Calculated properties

formula, space group, system, theory, remark, result
diamond-cubic Ge, Fd-3m, "Ga on Ge's site next to a vacancy of Ge, at the measured lattice, charge -1, atom: Ga with 3 Ge at 2.42 Å, part of the defect", r²SCAN ΔSCF, "such values missed their lab check, which had only other elements; the ground state's spin is unsure; one k-point can split like atoms by about 0.3 eV", initial-state Ga 2p binding-energy shift with respect to the Ga_Ge defect with charge -1 0.60 eV
cubic GaSb, -, "point defect V_Sb, charge +1, atom: Ga with 3 Sb at 2.60 to 2.61 Å, 3.2 Å from the defect", r²SCAN ΔSCF, "such values missed their lab check, which had only other elements; one k-point can split like atoms by about 0.3 eV", "initial-state component of the gallium 2p XPS chemical shift, referenced to the defect-free host 0.68 eV"